First-principles data

Ba2SrO3 (P-3m1) by rigid-ion Morse (force field) -> lowest optical phonon at the zone centre (negative if imaginary) 80.53 cm⁻¹
orthorhombic GeC (No. 58), cell parameters taken from SiC by GGA-PBEsol -> lowest optical phonon at the zone centre (negative if imaginary) 115.7 cm⁻¹
monoclinic ordered Nb0.25Ta0.75 (No. 10) by PET-OMAD-S (machine-learned potential) -> lowest optical phonon at the zone centre (negative if imaginary) 71.67 cm⁻¹
cubic In2RuLi (No. 225), +4.5% biaxial strain in (110), no Poisson relaxation by SevenNet-0 (machine-learned potential) -> lowest optical phonon at the zone centre (negative if imaginary) 30.05 cm⁻¹
rhombohedral Ta2LiKO6 (No. 146) by GGA-PBEsol -> lowest optical phonon at the zone centre (negative if imaginary) 33.17 cm⁻¹, mean electronic relative permittivity 5.077, long-wavelength refractive index (mean over directions) 2.253, birefringence (extraordinary less ordinary index) -0.031
rhombohedral GaIn3SbP3 (No. 160) by GGA-PBE -> lowest optical phonon at the zone centre (negative if imaginary) 55.40 cm⁻¹
orthorhombic ordered PbS0.25Se0.75 (No. 47) by PET-MAD-S 1.6 (machine-learned potential) -> lowest optical phonon at the zone centre (negative if imaginary) -45.74 cm⁻¹
hexagonal ZrHf2Y (No. 187) by GGA-PBEsol -> lowest optical phonon at the zone centre (negative if imaginary) 51.10 cm⁻¹